Within PET-MAD-S 1.6 (machine-learned potential), Pb₃Si₃N₈ in No. 6 is found to have a ΔEf of 0.04 eV per atom.